1. 4H-SiC, carbon interstitial complexed with a substitutional arsenic impurity at the silicon site (C<sub>i</sub>–As<sub>Si</sub>), minimum-energy configuration at every charge state: DD-r²SCAN (remark: the spin is unsure; the pair may not be bound; its two charges lie on unlike sites or axes; not checked against measurements) (0/+1) donor level above the valence band 1.95 eV, rate of change with pressure of E<sub>T</sub> − E<sub>V</sub> for the (+1/0) level -8 meV/GPa, d[E<sub>C</sub> − ε(+1/0)]/dP 11 meV/GPa
2. C-type dysprosium(III) oxide, palladium atom occupying a dysprosium lattice site, substitutional site 8a, coordination number 6 with O ligands, mean bond length at the site 2.28 Å: r²SCAN with HSE06 band edges (remark: less sure for a partly filled d or f shell; the host's gap may be too narrow) (0/+1) donor level above the valence band 2.39 eV, (0/+1) donor level below the conduction band 3.06 eV, (-1/0) acceptor level above the valence band 2.67 eV, (-1/0) acceptor level below the conduction band 2.78 eV
3. an adatom of K on free-standing monolayer GaSe: r²SCAN+rVV10+SOC (remark: such values missed their lab check) (-1/+1) transition level above the valence band 2.22 eV, (-1/+1) transition level below the conduction band 0.34 eV, Fermi-level position of the +1/-1 charge-state transition, with the vacuum level as zero -3.83 eV
4. LiNbO3-type LiTaO<sub>3</sub>, platinum at an interstitial site (Pt<sub>i</sub>): r²SCAN with HSE06 band edges (remark: a lower state may be missing; spin-orbit coupling matters here, and is left out; less sure for a partly filled d or f shell; the host's gap is unsure; the guest may have taken a host atom's site) (0/+2) transition level above the valence band 3.36 eV, (0/+2) transition level below the conduction band 2.08 eV